Simulation summary

- CeNiB4 (I4/mmm), Ba substituting for Ce (21-fold site), 1 in 4: r²SCAN D(E) averaged from about 0.4 eV below to about 0.4 eV above EF 0.893 states/eV per atom